DFT results

Task: estimate the DFT-r2SCAN result for GeSiO₄ (Cmmm).
Answer: V/N 8.6 Å³/atom

Task: estimate the HSE06@PBE result for a (001)-oriented film of magnesium telluride (MgTe) (about 12 Å thick, with Se for the outermost Te).
Answer: E_vac − E_VBM 5.27 eV